DFT-r2SCAN gives NbAl3 [I4/mmm] (D022 structure, in uniaxial strain normal to (001), lateral lattice held) (remark: past the first instability in r2SCAN) a minimum eigenvalue of the acoustic tensor at 18% tensile strain of 29.5 GPa and a minimum eigenvalue of the acoustic tensor at 21% tensile strain of -84.6 GPa.
DFT-r2SCAN gives InAs [F-43m] (under a constant hydrostatic pressure of 4 GPa, in tension along [100], other stresses relaxed, stress and strain counted from the hydrostatic state) a minimum eigenvalue of the acoustic tensor at 17.5% tensile strain of 2.8 GPa.